Simulation summary

compound; space group; system; theory; remark; result; measured
Bi2Se3; P21/m; -; optB86b-vdW; -; calculated minimum direct band gap 1.054 eV; Bi2Se3 (tetradymite, R-3m): band gap 0.27 eV (298 K)
GaSb(100) slab; I-4m2; 13.6 Å thick layer; GGA-PBEsol; -; E_surf 0.51 J m-2; -
In7N2PAs4; Imm2; -; r2SCAN meta-GGA; -; ΔHf -0.16 eV/atom; -
CaMgAu4In2; C2/m; -; GGA-PBEsol; -; density of states within about 0.4 eV of the Fermi energy 0.324 states/eV per atom; -
MgZrPdZn(110) slab; F-43m; 9.2 Å thick layer; r2SCAN meta-GGA; -; "average nearest-neighbor distance ⟨dNN⟩ 2.715 angstrom; slab thickness d between the centres of the outermost atoms 7.032 angstrom; minimum nearest-neighbour distance 2.653 angstrom"; -
MgCdHf2Bi2; Cmcm; -; PET-OMat-S (machine-learned potential); -; ΔHf -0.14 eV/atom; -
TaNb2WS8; R3m; -; r2SCAN meta-GGA; -; density of states within about 0.4 eV of the Fermi energy 0.507 states/eV per atom; -
CoPd3; R-3m; (11-20) surface, 8.1 Å film; SevenNet-0 (machine-learned potential); -; E_surf 1.53 J m-2; -
orthorhombic LaYbO3; Pnma; neutral Yb vacancy defect, 40-site supercell; GGA-PBEsol; doubtful; density of states within about 0.4 eV of the Fermi energy 1.841 states/eV per atom; -
Mn2FeGa; P4/mmm; neutral interstitial H atom, 32-site supercell, all Δμ = 0 relative to the elemental phases; GGA-PBEsol; -; E_form -0.45 eV; -
K2CuNiF6; I4/mmm; Ba substituting for K, 1 in 6; SCAN+rVV10; -; "total spin moment ms of the cell 8 μ_B; maximum local spin moment 1.746 μ_B"; -
Au9Sn; C2/m; (100) surface, 4.7 Å film; DFT-LDA; -; calculated band gap 0.00 eV; -
Zr2PdGa(110) slab; P4/mmm; 10.7 Å thick layer; GGA-PBEsol; -; density of states within about 0.2 eV of the Fermi energy 0.826 states/eV per atom; -
α-Rb2Te(010) slab; -; 11.0 Å thick layer; r2SCAN meta-GGA; -; electron affinity (EA) 1.32 eV; Rb2Te (phase not stated): electron affinity 0.5 eV
Nb2VAu2; I4/mmm; neutral Nb-on-V antisite, 25-atom cell; r2SCAN meta-GGA; -; density of states within about 0.4 eV of the Fermi energy 0.674 states/eV per atom; -
HfTiS2Se2; P2/m; Sb substituting for Ti, 1 in every 4 substituted; r2SCAN+rVV10; -; density of states within about 0.4 eV of the Fermi energy 0.204 states/eV per atom; -